Computed values

Compound, Case, Theory, Remark, Result
neutral Ne atom interacting with a neutral Rh atom in vacuum, "lowest electronic state found, relative to the separate atoms", scalar-relativistic PBE0, not checked against measurements, V(r = 1.8 Å) 2.096 eV; V(r = 2 Å) 1.070 eV; V(r = 2.2 Å) 0.516 eV; V(r = 2.4 Å) 0.262 eV; V(r = 2.6 Å) 0.138 eV; V(r = 2.8 Å) 0.072 eV
HfO2 in the amorphous state, "one Ne atom, at one cell's bottleneck, centred 1.56 Å from the nearest atom of the undisturbed glass, closest contact Ne to O 2.21 Å", PBE0-D3(BJ) on r²SCAN+rVV10 geometries, not checked against measurements; a learned potential made the glass; bonds of the glass change; the gas only turns or shifts at the saddle; a structure isn't fully relaxed, "diffusion energy barrier ΔE_diff (top of the easiest pathway through the glass, with the lowest-energy site as zero) 2.14 eV"
amorphous In-Zn oxide (In:Zn = 1:3), "O atom (bonded to 4 Zn; 2.99 Å from the defect) at interstitial H (charge -1; as a hydroxyl; nearest metals Zn at 2.4 Å, In at 2.5 Å, Zn at 2.6 Å, In at 2.6 Å and Zn at 2.8 Å)", r2SCAN, "not checked against measurements; a learned potential made the glass; metals trap two of the electrons, and in HSE06 such forms are almost never as stable as charge +1; includes a lasting rearrangement of the glass; without the cell's charged background, about 0.2 eV higher per unit of positive charge; with the core hole its sign may differ", "O 1s BE shift (initial state only) vs. mean O BE of the defect-free film -0.09 eV; O 1s binding energy shift in the initial-state approximation, relative to the same atom without the defect 0.32 eV"
the gas-phase dissociative ionization e⁻ + RhCl(CO)2 → Rh(CO)2⁺ + Cl + 2 e⁻, -, B2GP-PLYP-D3(BJ)//ωB97X-D3(BJ), not checked against measurements; a ground state's spin is unsure, thermodynamic energy threshold E_thr at 0 K 11.62 eV